{"compound": "Si0.5Ge0.5(100)-(2×1) at 1 ML H coverage (one H on each dimer atom)", "system": "band of the Si-H stretch of SiH bonded to Ge and two Si (mixed with the Si-H stretch of SiH bonded to two Ge and Si; Si-H stretch of SiH bonded to three Ge; one mode per cell), computational cell 1.2 nm² in area", "method": "PBEsol", "remark": "one random arrangement of the alloy", "d_avg of the bonds involved in the stretching mode [Å]": 1.507}
{"compound": "otherwise hydrogen-saturated 2×1 silicon (001) surface", "system": "band of the Si-Cl stretch of Cl bonded to Si (one mode per cell) at the reacting site before the step Cl* + H* → HCl(g) (with one atom from each of two neighbouring top atoms that aren't dimerised (SiH-Cl and GeH-H); each site atom also has an outer H), computational cell 2.4 nm² in area", "method": "PBEsol", "d_avg of the bonds involved in the stretching mode [Å]": 2.079}
{"compound": "bare Mo(110)", "system": "band of the symmetric C-H stretch of CH3 bonded to three Mo (one mode per cell) at the reacting site after the step GaMe3 → GaMe2* + Me*, 1.1 nm² cell", "method": "PBEsol", "remark": "the product may have lower forms", "d_avg of the bonds involved in the stretching mode [Å]": 1.135}
{"compound": "a-SiO2 terminated by OH at an areal density of 4.1 nm⁻²", "system": "band of the Mo-Cl stretch of Cl bonded to Mo (mixed with the Mo-O stretch of OH bonded to Mo and Si; 2 modes per cell) at the reacting site before the step O-H* + O-MoCl4* → (O)2MoCl3* + HCl (earlier: MoCl5 binds at O-H and loses Cl as HCl), computational cell 1.5 nm² in area", "method": "rev-vdW-DF2", "remark": "one small patch, and a learned potential made the glass", "d_avg of the bonds involved in the stretching mode [Å]": 2.248}
{"compound": "Ru(0001), with a quarter layer of O in hcp hollows (2×2)", "system": "band of the C-C stretch of CH bonded to two C and Ru (mixed with the bend of CH bonded to two C and Ru; skeletal bend at Ru bonded to two C and 9 Ru; the 4th highest in wavenumber of 4 such; one mode per cell) at the reacting site after the step RuCp2 → Ru(C5H5)* + C5H5*, 1.0 nm² cell", "method": "r2SCAN+rVV10", "remark": "the product may have lower forms", "d_avg of the bonds involved in the stretching mode [Å]": 1.458, "Cartesian force constant of the bonded pair projected onto the bond axis [eV/Å²]": 22.7, "relative weight of the specified vibration in the band [%]": 54}
{"compound": "amorphous InGaZnO4 with 6.9 OH per nm²", "system": "band of the O-H stretch of OH bonded to Hf and In (one mode per cell) at the reacting site after the step O-HfCl3* + H2O → O-HfCl2(OH)* + HCl (earlier: HfCl4 binds at O-H and loses Cl as HCl), 1.2 nm² cell", "method": "PBEsol", "remark": "one small patch, and a learned potential made the glass; other bonds also changed, which the equation doesn't show; the product may have lower forms", "d_avg of the bonds involved in the stretching mode [Å]": 0.977}
{"compound": "bare Ir(111)", "system": "band of the Ir-F stretch of F bonded to Ir (mixed with the skeletal bend at B bonded to two F and Ir; one mode per cell) at the reacting site before the step F* + BF2* → BF3 (earlier: BF3 dissociates at its bond to F), 1.0 nm² cell", "method": "rev-vdW-DF2", "d_avg of the bonds involved in the stretching mode [Å]": 1.990}
{"compound": "SH/H-terminated Ge(100)-(2×1) (one of each per dimer, all SH on the same side of the dimer row)", "system": "band of the antisymmetric Hf-N stretch of N bonded to two C and Hf (mixed with the rock of CH3 bonded to N; symmetric N-C stretch of CH3 bonded to N; one mode per cell) at the reacting site after the step S-H* + Hf(NMe2)4 → S-Hf(NMe2)3* + HNMe2, computational cell 1.3 nm² in area", "method": "r2SCAN+rVV10", "remark": "the product may have lower forms", "d_avg of the bonds involved in the stretching mode [Å]": 2.011, "Cartesian force constant of the bonded pair projected onto the bond axis [eV/Å²]": 19.8, "relative weight of the specified vibration in the band [%]": 47}
{"compound": "bare α-Al2O3(0001)", "system": "band of the Al-F stretch of F bonded to Al (one mode per cell) at the reacting site after the step MoF6 → MoF5* + F*, 1.4 nm² cell", "method": "PBEsol", "remark": "the product may have lower forms", "d_avg of the bonds involved in the stretching mode [Å]": 1.673}
{"compound": "AlN(10-10), with one NH2 on each top Al and one H on each top N", "system": "band of the Al-N stretch of NH2 bonded to Al and Hf (one mode per cell) at the reacting site before the step N-H* + N-Hf(NH2)3* → (N)2Hf(NH2)2* + NH3 (earlier: HfCl4 binds at N-H and loses Cl as HCl, then NH3 replaces the grafted group's Cl with NH2, releasing HCl (three times)), 0.9 nm² cell", "method": "r2SCAN+rVV10", "d_avg of the bonds involved in the stretching mode [Å]": 1.874, "Cartesian force constant of the bonded pair projected onto the bond axis [eV/Å²]": 11.8, "relative weight of the specified vibration in the band [%]": 61}
{"compound": "β-Si3N4(0001) surface terminated with 6.0 NH2 and 6.0 NH per nm²", "system": "band of the C-C stretch of CH3 bonded to C (mixed with the antisymmetric Si-N stretch of NH bonded to two Si; the higher in wavenumber of 2 such; one mode per cell) at the reacting site after the step Ru(dmbd)(CO)3 → Ru(dmbd)(CO)2* + CO (dmbd = 2,3-dimethylbutadiene), computational cell 1.5 nm² in area", "method": "r2SCAN+rVV10", "remark": "the product may have lower forms", "d_avg of the bonds involved in the stretching mode [Å]": 1.499, "Cartesian force constant of the bonded pair projected onto the bond axis [eV/Å²]": 20.5, "relative weight of the specified vibration in the band [%]": 25}
{"compound": "bare rhodium (111) substrate", "system": "band of the symmetric Rh-C stretch of CH3 bonded to two Rh (one mode per cell) at the reacting site before the step Me* + H* → CH4 (earlier: CH4 dissociates at a bond to H), computational cell 1.0 nm² in area", "method": "r2SCAN+rVV10", "d_avg of the bonds involved in the stretching mode [Å]": 2.142, "Cartesian force constant of the bonded pair projected onto the bond axis [eV/Å²]": 4.9}
{"compound": "bare cobalt (0001) substrate", "system": "band of the symmetric Co-Cl stretch of Cl bonded to three Co (mixed with the motion of the slab's own bonds; one mode per cell) at the reacting site after the step MoOCl4 → MoOCl3* + Cl*, computational cell 0.8 nm² in area", "method": "rev-vdW-DF2", "remark": "the product may have lower forms", "d_avg of the bonds involved in the stretching mode [Å]": 2.316}
{"compound": "TiN(111), with a full layer of O in the places of the next N, and H on one O in three", "system": "band of the symmetric Ti-O stretch of O bonded to three Ti (mixed with the symmetric Ti-O stretch of OH bonded to three Ti; the higher in wavenumber of 2 such; one mode per cell), 0.9 nm² cell", "method": "r2SCAN+rVV10", "remark": "an idealized termination", "d_avg of the bonds involved in the stretching mode [Å]": 1.970, "Cartesian force constant of the bonded pair projected onto the bond axis [eV/Å²]": 4.7}
{"compound": "hydroxylated monoclinic HfO2(-111) with terminal and bridging OH densities of 2.3 and 2.3 nm⁻² respectively", "system": "band of the Si-Cl stretch of Cl bonded to Si (mixed with the skeletal bend at Si bonded to three Cl and two O; one mode per cell) at the reacting site after the step O-H* + SiCl4 → O-SiCl3* + HCl, computational cell 1.3 nm² in area", "method": "PBEsol", "remark": "the product may have lower forms", "d_avg of the bonds involved in the stretching mode [Å]": 2.118}
{"compound": "bare Cu(110)", "system": "band of the antisymmetric C-H stretch of CH3 bonded to N (4 modes per cell) at the reacting site after the step SiMe3(NMe2) → SiMe3* + NMe2*, 1.1 nm² cell", "method": "rev-vdW-DF2", "remark": "the product may have lower forms", "d_avg of the bonds involved in the stretching mode [Å]": 1.107}